DFT results

Crystal	Symmetry	Case	Theory	Result	experimental value
trigonal PdAg₄Au₇ intermetallic	P3̄m1	-	r²SCAN	D_calc 15.45 g/cc; energy relative to competing phases 22 meV atom⁻¹; cohesive energy E_c 3.36 eV per atom; electronic DOS g(E_F) 0.30 per eV per atom	-
tetragonal CsLiScIn₃ intermetallic	P4/nmm	-	r2SCAN+rVV10	D_calc 4.25 g/cc; energy relative to competing phases 149 meV atom⁻¹; cohesive energy E_c 2.69 eV per atom; electronic DOS g(E_F) 0.46 per eV per atom	-
orthorhombic TaVB₂ (tantalum vanadium boride)	Pbcm	-	r²SCAN	D_calc 10.36 g/cc; energy relative to competing phases 43 meV atom⁻¹; cohesive energy E_c 7.11 eV per atom; electronic DOS g(E_F) 0.26 per eV per atom	-
tetragonal SnSr₂₃Si₈O₄₀	P4	-	r²SCAN	D_calc 4.77 g/cc; energy relative to competing phases 35 meV atom⁻¹; cohesive energy E_c 5.87 eV per atom	-
orthorhombic Nd₃CuO (neodymium copper oxide)	Cmcm	-	r²SCAN	D_calc 7.47 g/cc; energy relative to competing phases 21 meV atom⁻¹; electronic DOS g(E_F) 0.72 per eV per atom	-
tetragonal BaNa₂GeTe₄	I4̄2m	-	r2SCAN+rVV10	D_calc 4.56 g/cc; energy relative to competing phases 28 meV atom⁻¹; cohesive energy E_c 3.31 eV per atom	-
tetragonal Ir₄LaCsGe₂Si₂	P4/mmm	-	GGA-PBEsol	D_calc 9.96 g/cc; electronic DOS g(E_F) 0.44 per eV per atom	-
triclinic Li₁₃Zn₁₁N₁₂ (lithium zinc nitride)	P1	-	r²SCAN	D_calc 4.74 g/cc; energy relative to competing phases 11 meV atom⁻¹; cohesive energy E_c 3.00 eV per atom; electronic DOS g(E_F) 0.16 per eV per atom	-
ThHfC2	R-3m	-	GGA-PBEsol	D_calc 11.83 g/cc; energy relative to competing phases 165 meV atom⁻¹; electronic DOS g(E_F) 0.22 per eV per atom	-
CuUVO6	P21/c	-	r²SCAN	D_calc 5.00 g/cc; energy relative to competing phases 43 meV atom⁻¹; cohesive energy E_c 5.94 eV per atom	-
orthorhombic Ti₂O (titanium oxide)	Pnnm	no spin	r²SCAN	D_calc 5.14 g/cc; cohesive energy E_c 6.04 eV per atom; electronic DOS g(E_F) 0.289 per eV per atom	Ti2O (hexagonal, P-3m1): density 5 g/cm³ (X-ray density)
Na2BaO2	P-3m1	-	r²SCAN	D_calc 4.25 g/cc; energy relative to competing phases 4 meV atom⁻¹; cohesive energy E_c 3.89 eV per atom	-
rhombohedral NiLaO₃	-	-	r²SCAN	D_calc 7.24 g/cc; energy relative to competing phases -65 meV atom⁻¹; cohesive energy E_c 5.91 eV per atom; electronic DOS g(E_F) 0.12 per eV per atom	density 7.219 g/cm³ (rhombohedral)
monoclinic Al₁₀BeZn₆GeO₂₄	C2	-	r²SCAN	D_calc 4.75 g/cc; cohesive energy E_c 5.58 eV per atom	-
orthorhombic InW₂O₆ (indium tungsten oxide)	Ima2	-	r²SCAN	D_calc 6.96 g/cc; energy relative to competing phases 62 meV atom⁻¹; cohesive energy E_c 5.96 eV per atom	-
orthorhombic LaHfTaO₆ (lanthanum hafnium tantalum oxide)	Pmc2₁	-	r²SCAN	D_calc 8.19 g/cc; cohesive energy E_c 7.53 eV per atom	-